Computed values

Crystal	Space group	Case	Functional	Remark	Result	measured
Rb2Pb3Te5	C2/m	-	HISS	-	theoretical minimum vertical band gap 0.432 eV; hole conductivity effective mass (directional harmonic mean) 0.733 m_e	-
Ag5Zn3 intermetallic	P2/m, No. 10	-	MACE-MPA-0 (machine-learned potential)	-	Hill shear modulus 18.69 GPa; VRH Young's modulus 51.93 GPa; Poisson's ratio (Voigt–Reuss–Hill average) 0.389; longitudinal sound velocity vl (polycrystalline) 3.356 km s⁻¹; polycrystalline transverse sound velocity 1.430 km s⁻¹; θD from elastic constants 188.3 K	-
post-perovskite Fe2O3	Cmcm	-2.4% biaxial strain in the (010) plane	PBEsol+DMFT	-	maximum long-time d-shell magnetic moment in the paramagnetic phase 4.728 μB; max. instantaneous d moment 4.753 μB	-
α-CdSO4	Pmn2_1, No. 31	-	MACE-MPA-0 (machine-learned potential)	-	ΔEf -1.5 eV/atom	formation enthalpy -1.5999 eV/atom (298 K)
Sn2HfO4	P42/mbc	-	MACE-MPA-0 (machine-learned potential)	-	Hill shear modulus 17.06 GPa; VRH Young's modulus 46.39 GPa; stiffness matrix element C11 60.28 GPa; stiffness matrix element C12 55.89 GPa; stiffness matrix element C13 32.31 GPa; stiffness matrix element C33 149.8 GPa	-
Ga7N5P2	I-4m2	+2% uniaxial strain along [001]	PET-OMAD-S (machine-learned potential)	-	volume per atom 14 A^3/atom	-
CaSc2Zn6 intermetallic	P6/mmm, No. 191	-	MACE-MPA-0 (machine-learned potential)	-	Hill shear modulus 36.56 GPa; VRH Young's modulus 90.77 GPa; stiffness matrix element C11 126.0 GPa; stiffness matrix element C12 37.78 GPa; stiffness matrix element C13 33.60 GPa; stiffness matrix element C33 78.56 GPa	-
Fe4GaAlN2	P-6m2	-	PET-OMat-S (machine-learned potential)	-	ΔEf -0.1 eV/atom	-
Sc2PdCu intermetallic	Fm-3m, No. 225	-	vdW-DF3-opt1	-	stiffness matrix element C44 48.29 GPa; Poisson's ratio (Voigt–Reuss–Hill average) 0.341; longitudinal sound velocity vl (polycrystalline) 5.115 km s⁻¹; polycrystalline transverse sound velocity 2.513 km s⁻¹; θD from elastic constants 326.7 K	-
Cu2Ga2S3Te	C2, No. 5	-	LDA	-	volume per atom 20 A^3/atom	-
Cd3HgSe2Te2	Amm2, No. 38	-	Stillinger-Weber (force field)	-	wavenumber of the lowest-lying optical phonon at the Brillouin zone centre (negative if imaginary) 54.16 cm-1	-
Hf3Zn5	Pmmm	-	SevenNet-l3i5 (machine-learned potential)	-	ΔEf -0.2 eV/atom	-
Ti2I3Br3	Amm2	-	vdW-DF3-opt1	-	density of states within about 0.2 eV of the Fermi energy 0.780 states/eV per atom	-
Au2FeGeSe4	Pmn21	-	PBEsol	not the ground state	ΔEf -0.1 eV/atom	-
TaSiGe	P3_112, No. 151	-	PET-OMat-S (machine-learned potential)	-	ΔEf -0.3 eV/atom	-
titanium vanadium tin sulfide (TiVSn2S8)	P-3m1, No. 164	-2.4% biaxial strain in the (0001) plane	PBEsol+SOC	-	magnetic moment 0.1 μB per atom	-
palladium selenide (PdSe2)	Pnnm, No. 58	-	rVV10	-	density of states within about 0.2 eV of the Fermi energy 0.577 states/eV per atom	-
mercury tungsten nitride (Hg3WN4)	I-42m, No. 121	-1% uniaxial strain along [001]	PBEsol	-	density of states within about 0.2 eV of the Fermi energy 0.153 states/eV per atom; elastic strain energy 0.314 meV/atom; uniaxial stress σ (positive in tension) -0.565 GPa	-
lanthanum iridium gallium silicide (La2Ir3GaSi4)	P-4m2, No. 115	-	HSE06	-	theoretical band gap 0.0 eV	-
CdGeP2	Amm2, No. 38	-	r²SCAN	-	density of states within about 0.4 eV of the Fermi energy 0.222 states/eV per atom	-
V2NbGa2 intermetallic	P4/mbm, No. 127	-1.6% uniaxial strain along [110]	HSE12+SOC	-	theoretical band gap 0.0 eV	-
CaGa2Te4	Cccm	-	AM05	-	volume per atom 31 A^3/atom	-
Hf2Mn3Ni intermetallic	R-3m, No. 166	-	r²SCAN	-	density of states within about 0.2 eV of the Fermi energy 0.895 states/eV per atom	-
Ca2Ir4ZnGa3 intermetallic	P-4m2, No. 115	-	HSE06	-	volume per atom 18 A^3/atom	-